DFT results

RPBE//r2SCAN+rVV10 gives the etch step (*N)3SiF + HF(g) + HF(g) → (*N)2SiF2 + *NH + HF(g) (HF breaking the Si-N back bond, with a second HF as the proton's relay) on amorphous Si3N4 surface terminated with 4.3 NH2 and 4.3 NH per nm² (at the Si atom initially bonded to one F (1.60 Å) and three N (1.73, 1.76, 1.78 Å), 1.78 Å bond cleaved, 1.16 nm² surface cell) (remark: r2SCAN+rVV10 missed its lab check on barriers; a higher saddle may lie on the way; its edge-sharing tetrahedra may be unusually reactive; one patch of a glass that a learned potential made; one site of one small amorphous model; the surface is metastable, as it has a lower form) a saddle-point energy relative to the separated-reactant asymptote of 0.05 eV and an activation energy of the reverse reaction starting from the adsorbed products of 1.78 eV. RPBE//r2SCAN+rVV10 gives the etch step F2(g) → F (on a further Si) + F (on its neighbour Si and a further Si), with the surface's Si-Si parted (the first reaction of F2 near the Si-Si back bond of (*Si)3SiF) on Si(111), with one F on each top Si atom (1.15 nm² cell) (remark: r2SCAN+rVV10 missed its lab check on barriers; a structure isn't fully relaxed; another bond may react more easily) a saddle-point energy relative to the separated reactants of 0.55 eV. rev-vdW-DF2 on r2SCAN+rVV10 geometries gives the reaction Si-H + NH3 → Si-NH2 + H2 of one molecule with one Si-H bond in Si-rich a-SiN:H with 13 at.% H (Si52N56H16 model) (lowest obtained in a survey of bonds of the same type) (remark: barely checked against measurements; the glass is a bond-switching model; probably about 0.2 eV too low, to judge by coupled cluster on molecules) an E(TS) − E(free molecule) − E(empty glass) of 0.76 eV. rev-vdW-DF2 on r2SCAN+rVV10 geometries gives the reaction Se-Se + H2 → Se-H + H-Se of one molecule with one Se-Se bond in amorphous GeSe2 network (typical homopolar bond of 2.35 Å, target Se with 1 Se and 1 Ge neighbours, departing Se with 1 Se and 1 Ge neighbours, making 94° with the bond) (remark: barely checked against measurements; a learned potential made the glass; other bonds change too; probably about 0.2 eV too low, to judge by coupled cluster on molecules) an E(TS) − E(free molecule) − E(empty glass) of 1.29 eV and an ETS − E(lowest state of the molecule beside the bond) of 1.42 eV. rev-vdW-DF2 on r2SCAN+rVV10 geometries predicts that the reaction Sr-O + H2 → Sr-H + H-O of one molecule with one Sr-O bond in amorphous SrTiO3 network (lowest obtained in a survey of bonds of the same type) (remark: barely checked against measurements; a learned potential made the glass; probably about 0.2 eV too low, to judge by coupled cluster on molecules; the search is unsure in glasses with a metal; reducing the cations instead may be far more favourable; the attacked bond doesn't fully break) has an E(TS) − E(free molecule) − E(empty glass) of 0.38 eV. r2SCAN on r2SCAN+rVV10 geometries predicts that the reaction Si-Si + HBr → Si-Br + H-Si of one molecule with one Si-Si bond in a-SiOₓ (x = 1.75, Si40O70 model) (average of 3 typical bonds) (remark: barely checked against measurements; the glass is a bond-switching model; probably about 0.2 eV too low, to judge by coupled cluster on molecules; many such bonds gave no path) has an E(TS) − E(free molecule) − E(empty glass) of 2.36 eV and an ETS − E(lowest state of the molecule beside the bond) of 1.46 eV. r2SCAN on r2SCAN+rVV10 geometries predicts that the reaction In-O + H2 → In-H + H-O of one molecule with one In-O bond in amorphous In2O3 network (one typical site: 2.11 Å bond, attacked In with 5 O neighbors, leaving O with 4 In neighbors, angles to the bond 99°, 117° and 126°) (remark: barely checked against measurements; a learned potential made the glass; other bonds change too; probably about 0.2 eV too low, to judge by coupled cluster on molecules; the search is unsure in glasses with a metal; reducing the cations instead may be far more favourable) has an E(TS) − E(free molecule) − E(empty glass) of 1.86 eV and an ETS − E(lowest state of the molecule beside the bond) of 0.37 eV. r2SCAN on r2SCAN+rVV10 geometries predicts that the reaction As-Se + HCl → As-Cl + H-Se of one molecule with one As-Se bond in amorphous As2Se3 network (attack on the As of one AsSe3 unit, at a 2.43 Å bond selected for a low-lying TS and product, leaving Se shared by 2 As at an angle of 88°) (remark: barely checked against measurements; a learned potential made the glass; probably about 0.2 eV too low, to judge by coupled cluster on molecules; the highest of 2 saddles; a higher saddle may lie on the way) has an E(TS) − E(free molecule) − E(empty glass) of 0.74 eV and an ETS − E(lowest state of the molecule beside the bond) of 0.51 eV. PBE0-D3(BJ) on r2SCAN+rVV10 geometries predicts that the reaction Si-O + NH3 → Si-NH2 + H-O of one molecule with one Si-O bond in amorphous SiO2 (low density) (average of 3 typical bonds) (remark: barely checked against measurements; the glass is a bond-switching model; probably about 0.2 eV too low, to judge by coupled cluster on molecules) has an E(TS) − E(free molecule) − E(empty glass) of 1.74 eV. r2SCAN+rVV10 gives the reaction Zn-O + NH3 → Zn-NH2 + H-O of one molecule with one Zn-O bond in amorphous ZnSnO3 (at one 2.1 Å bond picked as typical, with the attacked Zn bonded to 6 O, and the leaving O to 3 Zn and 1 Sn at angles of 89°, 107° and 148° to the bond) (remark: barely checked against measurements; a learned potential made the glass; other bonds change too; probably about 0.2 eV too low, to judge by coupled cluster on molecules; the search is unsure in glasses with a metal; the energy may include a settling of the glass) an E(TS) − E(free molecule) − E(empty glass) of 1.60 eV. r2SCAN on r2SCAN+rVV10 geometries gives the reaction Zr-O + NH3 → Zr-NH2 + H-O of one molecule with one Zr-O bond in amorphous ZrSiO4 network (lowest obtained in a survey of bonds of the same type) (remark: barely checked against measurements; a learned potential made the glass; probably about 0.2 eV too low, to judge by coupled cluster on molecules; the search is unsure in glasses with a metal; the attacked bond doesn't fully break) an E(TS) − E(free molecule) − E(empty glass) of 0.32 eV. r2SCAN on r2SCAN+rVV10 geometries predicts that the reaction Si-C + HCl → Si-Cl + H-C of one molecule with one Si-C bond in hydrogenated amorphous silicon-carbon alloy (a-SiC:H) with 42 at.% H (model composition Si40C44H60) (for one 1.89 Å Si–C bond giving a low product, where the attacked Si has 4 C nearest neighbours and the leaving C has 1 H and 3 Si at 84°, 113° and 116° to the bond) (remark: barely checked against measurements; the glass is a bond-switching model; probably about 0.2 eV too low, to judge by coupled cluster on molecules) has an E(TS) − E(free molecule) − E(empty glass) of 1.85 eV and an ETS − E(lowest state of the molecule beside the bond) of 1.50 eV. rev-vdW-DF2 on r2SCAN+rVV10 geometries predicts that the reaction Ge-S + H2S → Ge-SH + H-S of one molecule with one Ge-S bond in amorphous GeS2 network (single typical site: bond length 2.21 Å, Ge under attack with 4 S neighbors, departing S with 2 Ge neighbors and a bond angle of 98°) (remark: barely checked against measurements; a learned potential made the glass; probably about 0.2 eV too low, to judge by coupled cluster on molecules) has an E(TS) − E(free molecule) − E(empty glass) of 1.22 eV and an ETS − E(lowest state of the molecule beside the bond) of 0.92 eV. r2SCAN+rVV10 predicts that the etch step (*Ge)2(*GeBr)GeBr + Br(g) → Ge-Br-Ge, with the radical bridging the two atoms whose bond has parted (Br• breaking the Ge-Ge dimer bond) on (2×1) Ge(100) with Br on every dimer atom, one each (in-plane supercell area: 1.28 nm2) (remark: this method missed its lab check on barriers; a barrierless path may exist; semilocal DFT tends to lower or remove radicals' barriers; the saddle may be that of another motion; without the halogen atom's spin-orbit coupling) has a saddle-point energy relative to the separated reactants of -0.30 eV. RPBE//r2SCAN+rVV10 gives the reaction O-H* + Y(EtCp)3 → O-Y(EtCp)2* + EtCpH (first ligand exchange) on hydroxylated bixbyite Y2O3(111) with 3.1 bridging OH/nm² (1.94 nm² simulation cell) (remark: r2SCAN+rVV10 missed its lab check on barriers) a ΔETS with reactants at infinite separation as reference of 1.61 eV and a reverse reaction barrier relative to the adsorbed product state of 0.76 eV. r2SCAN+rVV10 gives the reaction Ge-O + CH3OH → Ge-OCH3 + H-O of one molecule with one Ge-O bond in amorphous GeO2 network (single typical site: bond length 1.76 Å, Ge under attack with 4 O neighbors, departing O with 2 Ge neighbors and a bond angle of 116°) (remark: barely checked against measurements; a learned potential made the glass; probably about 0.2 eV too low, to judge by coupled cluster on molecules; the highest of 2 saddles; a higher saddle may lie on the way) an E(TS) − E(free molecule) − E(empty glass) of 0.80 eV and an ETS − E(lowest state of the molecule beside the bond) of 0.88 eV. rev-vdW-DF2 on r2SCAN+rVV10 geometries gives the reaction Hf-O + HBr → Hf-Br + H-O of one molecule with one Hf-O bond in amorphous Hf2Si2O5N2 network (lowest obtained in a survey of bonds of the same type) (remark: barely checked against measurements; a learned potential made the glass; probably about 0.2 eV too low, to judge by coupled cluster on molecules; the search is unsure in glasses with a metal; the molecule may have easier ways to react; the attacked bond doesn't fully break) an E(TS) − E(free molecule) − E(empty glass) of 0.68 eV. PBE0-D3(BJ) on r2SCAN+rVV10 geometries gives the reaction Si-O + H2S → Si-SH + H-O of one molecule with one Si-O bond in a-SiOCN (11 at.% H, Si40O40N18C10H14 supercell) (one bond selected for low ETS, r = 1.63 Å, CN(attacked Si) = 4 O, CN(leaving O) = 2 Si, θ(Si–O–Si) = 156°) (remark: barely checked against measurements; the glass is a bond-switching model; probably about 0.2 eV too low, to judge by coupled cluster on molecules) an E(TS) − E(free molecule) − E(empty glass) of 0.98 eV and an ETS − E(lowest state of the molecule beside the bond) of 1.59 eV. PBE0-D3(BJ) on r2SCAN+rVV10 geometries predicts that the reaction Hf-O + NH3 → Hf-NH2 + H-O of one molecule with one Hf-O bond in amorphous La2Hf2O7 network (lowest obtained in a survey of bonds of the same type) (remark: barely checked against measurements; a learned potential made the glass; probably about 0.2 eV too low, to judge by coupled cluster on molecules; the search is unsure in glasses with a metal; the attacked bond doesn't fully break; a higher saddle may lie on the way) has an E(TS) − E(free molecule) − E(empty glass) of 0.60 eV. r2SCAN+rVV10 predicts that the reaction Al-O + H2 → Al-H + H-O of one molecule with one Al-O bond in amorphous Zr2Al2O7 (mean over 3 typical bonds) (remark: barely checked against measurements; a learned potential made the glass; probably about 0.2 eV too low, to judge by coupled cluster on molecules; the search is unsure in glasses with a metal; many such bonds gave no path; at some sites the attacked bond doesn't fully break; at some sites a higher saddle may lie on the way) has an E(TS) − E(free molecule) − E(empty glass) of 2.10 eV. PBE0-D3(BJ) on r2SCAN+rVV10 geometries predicts that the reaction B-O + H2S → B-SH + H-O of one molecule with one B-O bond in borophosphosilicate glass with a 3:2:14 molar ratio of boron to phosphorus to silicon (model composition Si28B6P4O75) (single site picked for low TS energy, d(B–O) = 1.37 Å, attacked B coordination 3 O, leaving O coordination 1 B + 1 Si, ∠B–O–Si = 127°) (remark: barely checked against measurements; the glass is a bond-switching model; probably about 0.2 eV too low, to judge by coupled cluster on molecules) has an E(TS) − E(free molecule) − E(empty glass) of 1.05 eV and an ETS − E(lowest state of the molecule beside the bond) of 1.19 eV.